DFT results

Formula & Symmetry & Theory & Result \\
\hline
molybdenum tungsten selenide Mo$_{3}$WSe$_{12}$ & Cm & HSE06 & calculated lowest direct bandgap 0.790 eV; median energy of optical transitions 2.828 eV \\
cesium sodium bromide CsNaBr$_{2}$ & P4/nmm & HSE12s & V/N 39 Å³/atom \\